Computed values

KHBr2 (P63/mmc) was studied in PBEsol, where its volume equals 36 Å³/atom. Within r²SCAN, ordered Mg$_{0.5}$Zn$_{0.5}$S (P3m1) (at 4 GPa) is found to have a volume of 20 Å³/atom. Within PBEsol, In$_3$AlAs$_2$Sb$_2$ (P3m1) is found to have a volume of 30 Å³/atom. PdPt$_2$Bi$_2$ (R$\bar{3}$m) (-2% (0001) biaxial strain) was studied in HSE06, where its volume equals 21 Å³/atom.